Computed values

DFT-LDA run on rhombohedral CsO3Br (space group R3m) (remark: doubtful: it includes the strain energy of another functional's geometry) finished: formation energy = -1.00 eV atom⁻¹ [observed: formation enthalpy = -376 kJ/mol (hexagonal)]
DFT (r2SCAN) run on orthorhombic LaRu2B2 (010) (space group Fddd), d_slab = 9.1 Å finished: E_vac − EF = 3.92 eV
vdW-DF3-opt2 run on tetragonal YAu2 (001) (space group I4/mmm), d_slab = 4.5 Å finished: E_surf = 1.26 J m⁻²
AM05 run on Al2Ga3Sb3Se3 (space group Pmm2) (remark: doubtful: it includes the strain energy of another functional's geometry) finished: formation energy = -0.32 eV atom⁻¹
DFT-LDA run on cubic Sc6Sn2N (111) (space group Fm-3m), d_slab = 15.4 Å finished: E_vac − EF = 4.02 eV
TASK run on Ac2SH4 (space group R-3m), neutral Ac vacancy, 49-atom cell finished: net μ_spin per cell = 2.986 μ_B, highest spin magnetic moment among all atomic sites = 0.098 μ_B
hybrid DFT (HSE06) run on Sc4Ru3Si, slab cut parallel to the (110) plane, about 9 Å thick, orientation given in the ordered crystal's axes, with osmium in place of the outermost ruthenium finished: theoretical E_gap = 0.00 eV
DFT (PBEsol) run on tetragonal TaNb2CrN2 (space group P4/nmm), manganese at the chromium position (Mn_Cr), 1/8 substitution finished: density of electronic states g(E) within roughly 0.4 eV on either side of the Fermi level = 0.556 states/eV per atom
DFT (r2SCAN) run on orthorhombic Ag2Te3 (010) (space group Immm), d_slab = 13.0 Å (remark: doubtful) finished: E_vac − EF = 3.91 eV
hybrid DFT (HSE06) run on monoclinic La2Au7Al3 (space group P2/m) finished: density of electronic states g(E) within roughly 0.4 eV on either side of the Fermi level = 0.381 states/eV per atom
hybrid DFT (HSE06) run on monoclinic Ga2AlBAs4 (010) (space group Cm), d_slab = 3.8 Å finished: VBM depth below vacuum = 5.84 eV
DFT (r2SCAN) run on 3R-silver aluminate, tin at the aluminum position (Sn_Al), 1/7 substitution finished: a-axis length = 2.919 Å, cell parameter along the c axis = 18.88 Å, ⟨d⟩ from the doped site to its 6 NNs = 2.055 Å, ΔV/V (per-atom volumes) = 5.468 %
PBEsol+DMFT run on L12 CrPd3 (space group Pm-3m), W substituting for Cr, 1 in 8 finished: max. long-lived d moment (PM state) = 4.149 μ_B, maximum short-time (τ = 0) d-shell moment = 4.268 μ_B
TASK run on dehydroxylated pyrophyllite (Al2Si4O11) (space group P-1), sheet, 1 layer (remark: doubtful: the result may have an error that comes from the set-up or the analysis) finished: theoretical minimum direct band gap = 7.096 eV
r²SCAN+rVV10 run on Sc6Zn5Si (space group Cmmm), neutral Sc-on-Zn antisite (site 2 of 3), 36-atom cell, from the pure elements finished: defect formation enthalpy ΔHf = 1.64 eV
BEEF-vdW run on V6AlGe (space group Pm-3), As substituting for Ge, 1 in 4 (remark: doubtful: it includes the strain energy of another functional's geometry) finished: substitution energy E_sub = -0.44 eV